Simulation summary

Task: estimate the r²SCAN+rVV10 shifted to the HSE06 gap result for PdGeO4 (C2/m).
Answer: n (λ = 589 nm, E nearly ⊥ bc) 2.16, refractive index n_b at 589 nm 2.64 and principal refractive index at 589 nm (axis inclined 3° to c) 2.77

Q: What does r²SCAN shifted to the HSE06 gap give for Mg5Li2H12 (C2/m)?
A: The principal refractive index at 589 nm (axis inclined 12° to c) is 1.97, the index of refraction at 589 nm along a principal axis tilted 29° from a is 2.01 and the refractive index n_b at 589 nm is 2.01.

Task: estimate the r²SCAN+rVV10 shifted to the HSE06 gap result for C17H16HgO2S2 (P21).
Answer: index of refraction at 589 nm along a principal axis tilted 36° from a 2.03, refractive index n_b at 589 nm 2.09 and principal refractive index at 589 nm (axis inclined 33° to c) 2.15

Q: What does r²SCAN+U shifted to the HSE06 gap give for Fe2Ti3SnP6O24 (P1)?
A: The principal refractive index at 589 nm (axis inclined 35° to c) is 1.63, the index of refraction at 589 nm along a principal axis tilted 55° from a is 1.76 and the principal refractive index at 589 nm (axis inclined 57° to c) is 1.77.

Task: estimate the r²SCAN shifted to the HSE06 gap result for Sc3PuS6 (P21/m).
Answer: refractive index n_b at 589 nm 2.78, index of refraction at 589 nm along a principal axis tilted 40° from a 2.95 and principal refractive index at 589 nm (axis inclined 21° to c) 2.97

Q: What does r²SCAN shifted to the HSE06 gap give for TcBa2F8 (C2/m)?
A: The refractive index n_b at 589 nm is 1.51, the principal refractive index at 589 nm (axis inclined 30° to c) is 1.53 and the index of refraction at 589 nm along a principal axis tilted 10° from a is 1.55.

Task: estimate the r²SCAN+rVV10 shifted to the HSE06 gap result for plutonium tetrafluoride (Fmmm).
Answer: refractive index for 589 nm light polarised parallel to the a-axis 1.71, refractive index n_b at 589 nm 1.81 and refractive index n_c at 589 nm 1.78
Experiment gives PuF4 (ZrF4 type, C2/c) a refractive index of 1.629 (single crystal, at 589 nm, greatest principal value).

Q: What does r²SCAN+U shifted to the HSE06 gap give for NiLi2O2 (P-3m1)?
A: The real part of the refractive index at 589 nm with the electric field perpendicular to c is 1.87 and the refractive index n_c at 589 nm is 1.86.